Q: What does optB86b-vdW on r2SCAN geometries give for dissolved Bi in TaC (Fm-3m) (rich limits set by the pure elements or spontaneous vacancies, ignoring other compounds) (remark: the same calculation in r2SCAN missed its lab check; may not be converged with the cell's size; this route is in doubt)?
A: The activation energy for C-vacancy-mediated diffusion at equilibrium under Ta-rich conditions, referenced to the most stable site is 6.16 eV and the activation energy for C-vacancy-mediated diffusion at equilibrium under C-rich conditions, referenced to the most stable site is 7.95 eV.